DFT results

When Mg2Hg (phase not stated) is measured, the formation enthalpy is -79.9 kJ/mol (298 K, Knudsen effusion mass spectrometry). Mg2Hg in P4/nmm was studied in r²SCAN, where its formation energy from the elements equals -0.17 eV atom⁻¹.
Within r²SCAN, ZrZnGe (zirconium zinc germanide) in I4/mmm, no. 139 is found to have a formation energy from the elements of -0.60 eV atom⁻¹.
GeSbTe2Cl in R3m, no. 160 was studied in r²SCAN+rVV10, where its formation energy from the elements equals -0.32 eV atom⁻¹.
Within r²SCAN, V2Re2NiBe7 in P-3m1 is found to have a formation energy from the elements of -0.39 eV atom⁻¹.
Within r²SCAN, Ti3H7 in P-3m1 is found to have a formation energy from the elements of -0.42 eV atom⁻¹.
In experiments on AlAsO4 (P3121), the formation enthalpy is -1431.1 kJ/mol, or -2.4721 eV/atom (298.15 K). Within HSE06, AlAsO4 in Cmcm, no. 63 is found to have a formation energy from the elements of -2.02 eV atom⁻¹.
BiGeSbSe4 in R3m, no. 160 was studied in r²SCAN+rVV10, where its formation energy from the elements equals -0.30 eV atom⁻¹.
K5Na5Tl2O8 in Pmc21 was studied in r²SCAN, where its formation energy from the elements equals -1.29 eV atom⁻¹.